[PBEsol] Mg5VO6 (C2/m), neutral Mg vacancy (site 3 of 3), 36-atom cell: total spin moment per cell = 7 μB, largest on-site spin moment = 1.843 μB
[PBEsol] Ru2FeAl (P4/mmm), neutral Fe vacancy, 32-atom cell: average DOS within approximately ±0.4 eV of the Fermi level = 0.779 states/eV per atom, spin polarization ratio near the Fermi energy = 2.18 %, total spin moment per cell = 19.39 μB, largest on-site spin moment = 2.635 μB
[optB88-vdW] (11-20)-oriented Zn3S2Te surface (P3m1, trigonal), d_slab = 5.9 Å (remark: doubtful: it includes the strain energy of another functional's geometry): specific surface energy = 0.51 J/m²
[PBEsol] CsNa2Bi (P-3m1, trigonal): G_VRH = 7.41 GPa, modulus of elasticity (Hill average) = 18.31 GPa, single-crystal elastic constant C11 = 27.74 GPa, single-crystal elastic constant C12 = 9.70 GPa, single-crystal elastic constant C13 = 5.74 GPa, single-crystal elastic constant C33 = 13.72 GPa
[GFN1-xTB (tight binding)] WC-type ZrSe (P-6m2, hexagonal): average DOS within approximately ±0.4 eV of the Fermi level = 2.895 states/eV per atom
[optB88-vdW] (11-20)-oriented Nb2VWC3 surface (R3m, rhombohedral), d_slab = 4.6 Å: average DOS within approximately ±0.2 eV of the Fermi level = 0.782 states/eV per atom
[HSE12] tetragonal strontium molybdate, Cd substitutional on Mo (Cd_Mo), 1-in-4 replacement: calculated gap between the highest occupied and lowest unoccupied levels = 3.823 eV, total spin moment per cell = 4 μB, largest on-site spin moment = 0.746 μB
[GAM] (110)-oriented Sc3GaO surface (Cmcm, orthorhombic), d_slab = 9.5 Å: work function φ = 3.03 eV
[evGW0@r2SCAN] magnesium sesquicarbide (Mg2C3) (C2/m, monoclinic), Pb substitutional on Mg (Pb_Mg), 12.5% Pb-doped: calculated width of the largest electronic gap close to EF = 1.847 eV, calculated gap between the highest occupied and lowest unoccupied levels = 1.847 eV
[PBEsol] BaSr3In2Ga2O10 (P1, triclinic): me* = 0.28 mₑ
[LDA] (11-20)-oriented 2H delafossite YCuO2 surface, d_slab = 3.5 Å (remark: doubtful: it includes the strain energy of another functional's geometry): specific surface energy = 0.99 J/m²
[MACE-MPA-0+D3(BJ) (machine-learned potential)] Ba2PN3 (P-1, triclinic): volume = 17.0 Å^3/atom
[PBEsol] MgZrSn (P4/nmm, tetragonal): K0 = 84 GPa
[r2SCAN] HfNb3C2N2 (Cm, monoclinic), neutral C antisite on the N site (C_N) (next to 2 Hf and 4 Nb), 32-atom host supercell: average DOS within approximately ±0.4 eV of the Fermi level = 0.345 states/eV per atom
[r2SCAN] (100)-oriented FrAuSe surface (Cmcm, orthorhombic), d_slab = 3.6 Å: calculated band gap = 1.89 eV
[SevenNet-0 (machine-learned potential)] Pb3TeO4I2 (C2), neutral I-on-Pb antisite (site 2 of 3), 30-atom cell, from the pure elements: formation energy = 2.42 eV